Simulation summary

crystal	space group	case	method	remark	result
beta-Ga2O3	C2/m	As on Ga's site, charge +1, spin 1/2, on the Ga site with 4 O at a mean 1.84 Å, about Cs symmetry, nucleus: Ga with 4 O at 1.83 to 1.86 Å, 5.89 Å from the atom with the most spin	r2SCAN on HSE06 geometries	this charge is never the stable one	quadrupole coupling eQVzz/h of ⁶⁹Ga 14.0 MHz; net spin on the atom (in its Voronoi cell) 0.003 electrons
LiNbO3-type lithium metatantalate	-	point defect P<sub>O</sub>	DD-RSH-CAM	-	distance from the P atom to its nearest neighbour, O (charge +7) 1.69 Å; distance from the P atom to its nearest neighbour, O (charge +5) 1.50 Å; displacement of the P atom from the lattice site (charge +5) 1.43 Å
otherwise clean Ge(001)-2×1 with an in-plane strain of −3.0%	-	reaction SiH3* → SiH2* + H* (decomposition of an adsorbed fragment; the group's H moves to a surface Ge atom that is three or more bonds from its site, and its Si atom bonds to a surface Ge atom that is two bonds from its site) at the two atoms of one dimer (Ge-SiH3 and Ge-H), slab model with a 2.41 nm² lateral cell	r2SCAN+rVV10	this method missed its lab check on barriers; a lower path may exist; a state with two lone dangling bonds may have a lower, spin-polarized form	activation barrier 1.56 eV; reverse barrier 1.43 eV
Cu(111) (clean surface)	-	N atom (bonded to 2 C and Sn, and to Cu of the surface; one of 2 alike) of intact adsorbed Sn(NMe2)4, θ = 0.67 nm⁻²	PBEsol ΔSCF on r2SCAN+rVV10 geometries	its lab check passed, but had no case like this; partly dissociated, with a bond stretched by over 18%; at best metastable, as a reacted form is lower	core-level N 1s binding energy (from the Fermi level, calibrated to one measured line) 397.40 eV
cubic BN (F-43m) with Si on 3.12% of the N sites (2.7×10²¹ cm⁻³)	-	periodic array of neutral dopants, at the undoped r2SCAN lattice, site symmetry 3m, no spin-orbit coupling	TASK on r2SCAN geometries	not checked against measurements; another form is close in energy, and other methods may prefer it	band velocity relative to the undoped band's (corrected for the array's band folding, valence band, at the level that one hole per dopant would reach) 0.81; spectral weight kept by the unfolded band (valence band, at the level that one hole per dopant would reach) 66 %; share of the band on Si (valence band, at the level that one hole per dopant would reach) 1.4 %; share of the band on the replaced atom before doping (valence band, at the level that one hole per dopant would reach) 2.7 %
GaAs (gallium(III) arsenide)	-	point defect Ge<sub>i</sub>, ground-state configuration along the migration path	DFT (PBEsol)	the same calculation in r2SCAN missed its lab check	lowest principal value of the elastic dipole (positive if it expands the crystal) (charge 0) 6.4 eV; middle principal value of the elastic dipole (positive if it expands the crystal) (charge 0) 9.7 eV; highest principal value of the elastic dipole (positive if it expands the crystal) (charge 0) 19.5 eV
hydroxylated bixbyite In2O3(111), with 3.4 bridging OH per nm²	-	O atom (in C2F3O2; bonded to C, and to In of the surface; one of 2 alike) of the adsorbed product of the step OH* + CF3COOH → O2CCF3* + H2O, coverage 0.56 per nm²	PBEsol ΔSCF on r2SCAN+rVV10 geometries	not checked against measurements; the product may have lower forms	core-level O 1s binding-energy shift (relative to O bonded to C in gaseous CF3COOH) -2.81 eV
amorphous In-Zn oxide (In:Zn = 1:1)	-	O atom (bonded to 2 In and 2 Zn; 3.00 Å from the defect) at an O vacancy holding two H (charge +2; as one H on metal and a hydroxyl; the missing O was bonded to 3 In and 1 Zn; nearest metals Zn at 1.8 Å, In at 2.2 Å, In at 2.3 Å, In at 2.8 Å and In at 3.0 Å)	LAK on r2SCAN geometries	such values missed their lab check; a learned potential made the glass	quadrupole coupling C_Q of ¹⁷O 1.38 MHz
bixbyite yttrium(III) oxide	-	point defect V<sub>Y</sub>, yttrium site having 6 oxygen neighbours, mean distance 2.28 Å, excess of spin-up over spin-down worth 3 μB at charge +2 and 2 μB at charge +1	DD-r2SCAN	the spin is unsure; the host also self-traps holes; from an extrapolated curve; such barriers missed their lab check, and real ones can be far lower	classical capture barrier from the configuration-coordinate curves (hole capture at charge +1) 0.01 eV
additional rhodium atom in the amorphous In<sub>2</sub>O<sub>3</sub> matrix	-	+3 charge state, average over supercells	PBEsol on r2SCAN geometries	not checked against measurements; a learned potential made the glass; charge or spin leaves the guest in some cells; a lower path may be missing	barrier to migrate 10 Å from its lowest site 3.72 eV
Ru(0001), with a quarter layer of O in hcp hollows (2×2)	-	surface O atom (bonded to 3 Ru, and to Mo of the adsorbate; 0.2 Å above the adsorbate-free surface's top heavy atom) beside intact adsorbed Mo(NtBu)2(NMe2)2, coverage 0.57 per nm²	RPBE ΔSCF on r2SCAN+rVV10 geometries	its lab check passed, but had no case like this	core-level O 1s binding energy (from the Fermi level, calibrated to one measured line) 530.60 eV
rutile stannic oxide	P4<sub>2</sub>/mnm	point defect Au<sub>Sn</sub>, lowest-energy configuration for each charge state	DD-r2SCAN	the supercell may bias an open shell's anisotropy; not checked against measurements	slope of the formation energy with tensile biaxial strain in the (001) plane (charge 0) 58 meV/%; slope of the formation energy with tensile strain under uniaxial stress along [100] (charge 0) 12 meV/%
Aurivillius-phase SBT	Cmc2<sub>1</sub>	point defect Mn<sub>Bi</sub>	r2SCAN with HSE06 band edges	less sure for a partly filled d or f shell; the host's gap is unsure; this method missed its lab check	transition level above valence band (+4/+3) 0.82 eV; transition level below conduction band (+4/+3) 2.94 eV; transition level above valence band (+3/+1) 1.04 eV; transition level below conduction band (+3/+1) 2.72 eV; transition level above valence band (+1/0) 1.49 eV; transition level below conduction band (+1/0) 2.27 eV
solid Tl(C12H28NP2S2) (C12H28NP2S2 has SMILES CC(C)P(=S)(N=P([S-])(C(C)C)C(C)C)C(C)C)	-	crystal of discrete molecules packed in P-1, 2 f.u. in the primitive cell	rev-vdW-DF2	-	density 1.931 g/cm³
free-standing (111) slab of nonpolar orthorhombic (Pbcn) Hf<sub>0.5</sub>Zr<sub>0.5</sub>O<sub>2</sub> with 5 cation layers	-	Miller indices referred to a 4.9 × 5.7 × 5.2 Å cell, alternating Hf and Zr planes, 2 O replaced by NH per 48 Å² cell on each surface	r2SCAN+rVV10	not checked against measurements; the bare film is only metastable; it may have no barrier to the lower form; only metastable	energy change from the bare film (per O replaced by NH, taking up NH3 and giving off H2O, negative if favorable) 1.210 eV
AlAs (aluminium arsenide)	-	C<sub>As</sub>–H<sub>i</sub>, charge -2, atom: C with 4 Al at 1.97 to 2.02 Å, part of the defect	HSE06 ΔSCF on r2SCAN geometries	such values missed their lab check; one k-point can split like atoms by about 0.3 eV	core-level C 1s binding-energy shift (relative to C on As's site at charge -1) -0.77 eV
Co(0001) (clean surface)	-	surface Co atom (bonded to 9 Co, and to Si of the adsorbate; level with the adsorbate-free surface's top heavy atom) beside the adsorbed product of the step SiCl4 → SiCl3* + Cl*, θ = 1.19 nm⁻²	r2SCAN ΔSCF on r2SCAN+rVV10 geometries	its lab check passed, but had no case like this; the product may have lower forms; about the mean of a spin-split line	core-level Co 2p3/2 binding-energy shift (relative to the substrate's own line) 0.02 eV; initial-state part of the Co 2p3/2 shift (relative to the substrate's own line) -0.17 eV; final-state (screening) part of the Co 2p3/2 shift (relative to the substrate's own line) 0.19 eV
amorphous gallium-zinc oxide (2:1 Ga:Zn)	-	O atom (bonded to 2 Ga and 1 Zn; 3.57 Å from the defect) at an O vacancy (charge +2; the missing O was bonded to 3 Ga; nearest metals Ga at 1.9 Å, Ga at 1.9 Å, Ga at 2.1 Å, Ga at 3.2 Å and Zn at 3.5 Å)	r2SCAN meta-GGA	such values missed their lab check; a learned potential made the glass; includes a lasting rearrangement of the glass	quadrupole coupling C_Q of ¹⁷O 5.07 MHz; field-gradient asymmetry η 0.31
reaction SiH3CH3* → SiH2CH3* + H* on Si-terminated C54-TiSi2(111) precovered with 3.9 (Cp) per nm²	-	slab area 1.82 × 10⁻¹⁴ cm² per cell	optB88-vdW//rev-vdW-DF2	the same calculation in rev-vdW-DF2 missed its lab check on clean surfaces' barriers; the layer has a lower arrangement that the search missed; it binds differently on the clean surface; the clean surface's cell may differ in width; the clean surface's value is doubtful	energy of the transition state less that on the clean surface, both relative to the gas 0.96 eV
gas-phase dissociative electron attachment e⁻ + PdCp(NH2) → PdCp + NH2⁻	-	-	CCSD(T)//ωB97X-D3(BJ)	not checked against measurements; some of this molecule's thresholds have a large triples correction; a structure keeps a stray imaginary mode	thermochemical threshold energy at 0 K 1.77 eV
reaction Pt(MeCp)(CH3)3(g) + 18 N2O(g) → Pt(s) + 9 CO2(g) + 8 H2(g) + 18 N2(g)	-	-	optB88-vdW//rev-vdW-DF2	this method missed its lab check, putting depositions too far uphill	electronic reaction energy -42.35 eV; reaction free energy with each gas at 1 bar (200 °C) -54.73 eV; reaction free energy with each gas at 1 bar (300 °C) -56.85 eV; reaction free energy with each gas at 1 bar (400 °C) -59.03 eV
4H-carborundum	-	point defect Pt<sub>Si</sub>, 4H polytype, charge +1, spin 1/2, on the hexagonal site of Si, about Cs symmetry, nucleus: Si with 4 C at 1.86 to 1.88 Å, 3.15 Å from the atom with the most spin	r2SCAN on HSE06 geometries	-	net spin on the atom (in its Voronoi cell) 0.012 electrons
gaseous GaCl	-	name: gallium monochloride	G0W0@ωB97X-D3(BJ)//ωB97X-D3(BJ)	-	binding energy of occupied level 1 (counted from the highest, with levels of like energy grouped) 9.9 eV
the second transition state in the aqueous cleavage of the Si-O bond of Si(OH)2-O in the ring Si(OH)2O(SiH2O) (a cluster model of strained SiO2) by F⁻ with NH4⁺	-	3 further explicit waters, etchant at 1 mol/L, its parts already together, associative path; at this point: Si-O breaks	ωB97M-V/SMD//B3LYP-D4	-	Si-O Wiberg bond order (bond to the leaving group) 0.32; intrinsic atomic orbital charge on the central Si 1.91 e; intrinsic atomic orbital charge on the leaving O -1.03 e